r2SCAN gives tetragonal chromous oxide (P42/mmc, no. 131) (biaxially strained by +1.6% in the (001) plane, cell otherwise fixed) a magnetic moment of 0.0 μB/atom.